[r²SCAN+D3(BJ)] GaS in P-6m2, sheet, 1 layer: directional harmonic mean hole mass ⟨1/m_h*⟩⁻¹ = 3.359 m₀
[DFT-LDA] AlCMoTi in P-6m2, neutral aluminum antisite on the molybdenum site, supercell of 32 atoms: average outward displacement of the defect's nearest neighbors = 0.011 angstrom, largest displacement magnitude among host-lattice atoms = 0.029 angstrom